compound	case	method	remark	activation barrier relative to the adsorbed reactant [eV]
reaction Ru(Me-amd)2(CO)* → Ru(Me-amd)2* + CO* on Ru(10-15)	Me-amd: N,N'-dimethylacetamidinate	r2SCAN+rVV10//rev-vdW-DF2	the same calculation in rev-vdW-DF2 missed its lab check; an earlier saddle may be higher	0.03